- SnSi5C6 (P3m1), at 6 GPa: GFN1-xTB (tight binding) me* 0.73 m_0